DFT results

o-HfO2 [#29], Ta on the Hf site complexed with an interstitial H atom (Ta_Hf–H_i), charge -3, spin 1/2, about C1 symmetry, nucleus: O with 3 Hf at 2.03 to 2.13 Å, 3.26 Å from the atom with the most spin
functional: DD-PBE0 on HSE06 geometries
remark: the electron may be partly the host's own
isotropic part of the ¹⁷O hyperfine tensor: -10.4 MHz
electron–nuclear dipolar coupling constant T for ¹⁷O (A∥ = A_iso + 2T): -2.06 MHz
¹⁷O quadrupole coupling constant: 1.94 MHz
spin-up minus spin-down electron count in the atom's Voronoi cell: 0.021 electrons